First-principles data

| Crystal | Case | Method | Manganese–amine nitrogen bond length [angstrom] | Length of the Mn–OH bond to the ligand's alcohol group [angstrom] | Mn–O(water) bond distance [angstrom] |
|---|---|---|---|---|---|
| [Mn(C2H7NO)2(H2O)2]2+ cation in aqueous media | distorted octahedral, sextet, ligand bound by 2 alcohol OH and 2 amine N, protonated at coordinated alcohol O ×2; ligand, in any protonation state: ethanolamine | B3LYP-D4/C-PCM with no outer waters | 2.235 | 2.272 | 2.227 |